r²SCAN+rVV10 run on monolayer GaSe on Pd(111) finished: unrelaxed work of separation = 1.12 J/m², spacing = 2.32 Å, work function of the contact = 5.33 eV, change of vacuum level on adding the sheet = -0.791 eV
r²SCAN+rVV10 run on NaHoS₂(0001) on a SiC₂N₄(110) substrate, lattice match 2 finished: work of separation = 0.0282 J/m², shortest distance across = 2.35 Å, interface dipole = -2.15 eV
r²SCAN+rVV10 run on Im-3m V(100) on P63/mmc MgMoN2(0001), fit 3 (remark: this method failed a lab check: work of separation) finished: work of separation = 1.68 J/m²
r²SCAN+rVV10 run on P63/mmc Zr2InN(0001) on P63/mmc MoS2(0001) finished: shortest distance across = 2.59 Å, interface dipole = -0.289 eV
r²SCAN+rVV10 with HSE06 band edges run on Ac(100)/AgIn₅Se₈(001) Schottky contact (remark: this method failed a lab check: a barrier's change between two metals on one substrate) finished: electron barrier = 0.520 eV, hole barrier = 0.661 eV
HSE06 + spin-orbit coupling run on interface of GaAsSb (37.5% Sb) with Cd₀.₅Mg₀.₅S₀.₃₁₂₅Se₀.₆₈₇₅ on Hg₀.₁₈₇₅Cd₀.₈₁₂₅S(110) (remark: this method failed a lab check: barrier for electrons) finished: electron barrier from the first layer into the second = 0.130 eV
r²SCAN+rVV10 run on LiTa₃O₈(010) on a BeS(100) substrate finished: work of separation = 1.95 J/m², shortest distance across = 1.64 Å, interface dipole = -0.307 eV
r²SCAN+rVV10 run on Zr₅Te₄(100) on a ThNiSn(110) substrate (remark: this method failed a lab check: work of separation) finished: work of separation = 1.05 J/m²
r²SCAN+rVV10 run on NaTmS₂(101̄4) on a CuGaS₂(110) substrate finished: work of separation = 0.675 J/m², shortest distance across = 2.36 Å, interface dipole = -1.62 eV
HSE06 + spin-orbit coupling run on interface of GaAsSb (68.75% Sb) with Al₀.₈₇₅Ga₀.₁₂₅As₀.₄₃₇₅Sb₀.₅₆₂₅ on In₀.₂₅Ga₀.₇₅As(001) finished: electron barrier from the first layer into the second = 0.0199 eV, hole barrier from the first layer into the second = 0.525 eV, calculated first layer's gap = 0.727 eV, calculated second layer's gap = 1.27 eV
HSE06 with r²SCAN's spin-orbit shift run on 2D heterostructure AlOCl/SiH finished: calculated lower sheet's gap = 2.91 eV, calculated upper sheet's gap = 7.51 eV
r2SCAN run on IrO₂ contact on Si(111) finished: interface energy = -5.72 J/m²
r²SCAN+rVV10 run on C2/m TaAs2(20-1) on Cmcm CrB(111) finished: work of separation = 2.44 J/m², shortest distance across = 2.18 Å, contact potential = 0.327 eV
HSE06 + spin-orbit coupling run on interface of GaAsSb (6.25% Sb) with GeSn (12.5% Sn) on GaAs(110) finished: hole barrier from the first layer into the second = -0.731 eV, calculated first layer's gap = 1.15 eV, calculated second layer's gap = 0.268 eV
r²SCAN+rVV10 run on Fd-3m Ti2C(111) on Fd-3m YPt2(111) finished: work of separation = 4.92 J/m², shortest distance across = 2.60 Å, contact potential = -0.212 eV
r²SCAN+rVV10 run on FeF₂(101) on a TiO₂(101) [P4₂/mnm] substrate, lattice match 2 finished: work of separation = 2.13 J/m², shortest distance across = 2.03 Å, interface dipole = -0.182 eV
r²SCAN with hybrid band edges run on amorphous Hf0.8Si0.2O2 on GaN (remark: a learned potential made the glass; this method failed a lab check: barrier for electrons) finished: electron barrier = 2.25 eV
r²SCAN+rVV10 run on HfSeS on BiTeCl finished: binding energy = 10.6 meV/Å², spacing = 3.26 Å, interface dipole = 0.0281 eV
r²SCAN+rVV10 with HSE06 band edges run on RbSmS₂(0001)/hexagonal MoTe₂(0001) interface (remark: 4f levels left out) finished: valence offset (film less substrate) = 0.709 eV, conduction offset (film less substrate) = 2.59 eV
r²SCAN+rVV10 run on PbSe(100) on a SnTe(100) substrate, lattice match 4 finished: work of separation = 0.440 J/m², shortest distance across = 2.98 Å, interface dipole = -0.177 eV
r²SCAN+rVV10 run on YCrO₃(001) on a Sr₃V₂O₈(011̄2) substrate finished: work of separation = 1.69 J/m², shortest distance across = 2.24 Å, interface dipole = 1.16 eV
r²SCAN+rVV10 with HSE06 band edges run on SiGe(110)/SrS(100) interface finished: valence offset (film less substrate) = 1.91 eV, conduction offset (film less substrate) = -0.500 eV
r²SCAN+rVV10 with HSE06 band edges run on Pt(111)/NiPS₃(001) Schottky contact (remark: this method failed a lab check: a barrier's change between two metals on one substrate) finished: electron barrier = 1.51 eV, hole barrier = 1.48 eV
r²SCAN+rVV10 with HSE06 band edges run on 2D heterostructure CdBr₂/BiBrTe finished: electron barrier from the lower sheet into the upper = 0.971 eV
r²SCAN+rVV10 with HSE06 band edges run on AlInAs₂(001) [zincblende (100)]/ZnIn₂Se₄(100) interface finished: valence offset (film less substrate) = 1.42 eV, conduction offset (film less substrate) = 1.01 eV
r²SCAN+rVV10 run on Ce(001)/ZrO2-terminated cubic perovskite-type BaZrO₃(001) finished: spacing = 2.09 Å
r²SCAN+rVV10 run on C2/m MgV2O6(001) on P42/mnm GeO2(101) finished: work of separation = 1.34 J/m², shortest distance across = 1.85 Å, interface dipole = -2.02 eV
r²SCAN+rVV10 run on ThRh₃(100) on a bcc W(110) substrate finished: work of separation = 5.59 J/m², shortest distance across = 2.48 Å, contact potential = -0.229 eV
r2SCAN run on SrS3 (space group P-421m) finished: magnetic moment = 0.0 μB/atom
r²SCAN+rVV10 run on La₂Hf₂O₇(110) on a LaTaO₄(001) substrate finished: work of separation = 1.27 J/m², shortest distance across = 1.94 Å, interface dipole = -0.537 eV
r²SCAN+rVV10 with HSE06 band edges run on R-3m KErS2(10-14) on Fm-3m GeTe(110) (remark: 4f levels left out) finished: valence offset (film less substrate) = -1.57 eV, conduction offset (film less substrate) = 1.35 eV
r²SCAN+rVV10 run on P-6m2 NbN(10-10) on Pm-3m HfRu(100) finished: work of separation = 4.09 J/m², shortest distance across = 2.12 Å, contact potential = 1.26 eV